DFT results

| Crystal | Space group | Case | Method | Remark | Result |
|---|---|---|---|---|---|
| Cu | Fm-3m | solute element In at the (111)-oriented free surface, unreconstructed vicinal (332) surface, close-packed B-type steps (triangular microfacet), terrace width 11.7 Å, one In atom per 7.6 Å of step length | RPBE on rescaled PBEsol geometries | not checked against measurements; sensitive to the k-mesh | binding energy to the step (from its best terrace site to its best step site, positive if it gathers at steps) 0.14 eV; change in the step energy per length (on moving the In from the terrace to the step) -18 meV/Å; log10 of the ratio of its best step site's occupancy to its best terrace site's (dilute Boltzmann estimate at 25 °C) 2.3; log10 of the ratio of its best step site's occupancy to its best terrace site's (dilute Boltzmann estimate at 200 °C) 1.5; log10 of the ratio of its best step site's occupancy to its best terrace site's (dilute Boltzmann estimate at 400 °C) 1.0 |
| amorphous InGaZnO4 of low density (4.75 g/cm³) | - | O atom (bonded to 2 In and 1 Ga; to 2 In, 1 Ga and 1 Zn without the defect; 3.18 Å from the defect) at an O vacancy holding two H (charge 0; as two H on metals; the missing O was bonded to 1 In and 3 Zn; nearest metals Zn at 1.9 Å, In at 2.0 Å, Zn at 2.1 Å, Zn at 2.9 Å and Zn at 3.1 Å) | DFT-r2SCAN | not checked against measurements; a learned potential made the glass; with the core hole its sign may differ | initial-state O 1s binding-energy shift (relative to its element's mean in the defect-free film) -0.16 eV; initial-state O 1s binding-energy shift (relative to the same atom without the defect) -0.29 eV |
| diamond cubic Si | Fd-3m | Ni on Si's site, net spin 1 μB at charge -1 and 2 μB at charge -2 | DD-r2SCAN | the spin is unsure; such barriers missed their lab check, and real ones can be far lower | classical capture barrier from the configuration-coordinate curves (electron capture at charge -1) 0.00 eV; Marcus capture barrier (electron capture at charge -1) 0.00 eV; Marcus capture barrier (hole capture at charge -2) 1.66 eV |
| CH3NH2* → CH3NH* + H* on Mo(111) | - | - | RPBE//rev-vdW-DF2 | - | activation barrier from the adsorbed reactant 0.97 eV; energy of the transition state relative to the gas-phase reactant 0.25 eV |
| PCl3 adsorbed on bare C54-TiSi2(001) | - | coverage 0.64 per nm², intact | rev-vdW-DF2 | not checked against measurements; the thin slab distorts; the surface is metastable, as it has a lower form; at best metastable, as a reacted form is lower in r2SCAN+rVV10 | adsorption energy (negative if bound) -1.31 eV |
| clean Ru(0001) | - | Zr atom (bonded to 3 N and 5 C) of intact adsorbed ZrCp(NMe2)3, adsorption density 0.99 nm⁻² | PBEsol ΔSCF on r2SCAN+rVV10 geometries | not checked against measurements; less sure for a transition metal in a compound | core-level Zr 3d5/2 binding-energy shift (relative to Zr bonded to 3 N and 5 C in gaseous ZrCp(NMe2)3, after adding the adsorbate-free surface's work function) 0.24 eV |
| quartz (SiO2) | P3_221 | carbon–magnesium defect pair (CSi–MgSi), charge -1, spin 1/2, about C1 symmetry, nucleus: Mg with 4 O at 1.87 to 2.00 Å, part of the defect, 3.67 Å from the atom with the most spin | r2SCAN on HSE06 geometries | - | quadrupole coupling eQVzz/h of ²⁵Mg 12.6 MHz; net spin on the atom (in its Voronoi cell) 0.000 electrons |
| one nitrogen atom replacing a host atom in the outermost atomic plane of the stepped (211) face of rhodium | - | N shifts off the site during geometry optimization | rev-vdW-DF2 | this method missed its lab check on pure metals; metastable, as the impurity lies lower away from the site | substitution energy (N taken from gaseous NH3 minus 3/2 H2, Rh returned to solid Rh) 0.78 eV; segregation energy (from the like site 4.5 Å deep, negative if this site is favored) -2.76 eV |
| homogeneous gas reaction in which Ru(CO)3 oxidatively adds N2H4 to afford Ru(NH2)2(CO)3 | - | - | ωB97X-D3(BJ) | - | Hirshfeld charge on the Ru in the first reactant 0.20 e; N-N distance (reacting bond in the second reactant) 1.42 Å; N-N Mayer bond order (reacting bond in the second reactant) 1.08; Hirshfeld charge on the N at the reaction site in the second reactant -0.23 e |
| CHCHCHCCH* → CHCHCH* + CHC* on Si-terminated RhSi(011) (MnP type, lattice parameters b < a < c) | - | - | optB88-vdW//rev-vdW-DF2 | the same calculation in rev-vdW-DF2 missed its lab check | activation barrier from the adsorbed reactant 1.34 eV |
| one Y atom on defect-free freestanding single-layer 1T-SnS2 | - | at the highest point of the minimum-energy path through the sheet | r2SCAN+rVV10 | the spin state depends on the k-mesh; a lower path may be missing | Hirshfeld moment of Y 0.01 μB; net spin moment 1 μB |
| Cu2O(100) with 5.6 bridging OH per 100 Å² (model for the native oxide on copper) | - | reaction O-H* + MoCl5 → O-MoCl4* + HCl at a full inhibitor layer of butylphosphonic acid (bound by BuPO3H2 + OH* → PC4H10O3* + H2O; 5.6 per nm²), less one molecule per cell,, surface cell area 1.43 nm² | HSE06-D3(BJ)//r2SCAN+rVV10 | not checked against measurements; a higher saddle may lie on the way; a surface atom is drawn up, over an unknown barrier; an unconfirmed saddle; the reference layer relaxed to a lower form | transition-state energy (relative to the separated reactants) -0.13 eV; shift of the transition-state energy by the inhibitor (inhibited less uninhibited surface, each at its best site) 1.87 eV |
| polar orthorhombic (Pca21) HfO2 with N on 3.12% of the anion sites and F on 3.12% of the anion sites | - | σ = 0, Hf32O60N2F2 simulation cell, monodomain, direction 1 = longest axis, direction 3 = +P defined from the fluorite structure | DFT-PBEsol | not checked against measurements | piezoelectric constant d33 -1.2 pm/V; piezoelectric constant d31 -2.6 pm/V; piezoelectric constant d32 -1.9 pm/V; piezoelectric constant d15 -2.6 pm/V; piezoelectric constant d24 7.0 pm/V; piezoelectric constant d33,f of a clamped film (along c) -2.64 pm/V |
| atomic Al adsorbed on Al-terminated Al3Ti(110) | - | - | rev-vdW-DF2 | this method missed its lab check | formation energy (against Al(s)) 0.03 eV |
| HfRuGe | P-62m | r2SCAN lattice parameters and atomic positions | DFT-r2SCAN | - | mean Fermi velocity 5.45 ×10⁵ m/s |
| layered hexagonal phase of Al0.67Sc0.33N with a gallium cation fraction of 33.3%, constrained to stay flat | - | unstressed, disorder represented by a single Sc16Al16Ga16N48 quasirandom cell | r2SCAN+rVV10 | - | volume per cation site 22.60 Å³; c/a ratio 1.281 |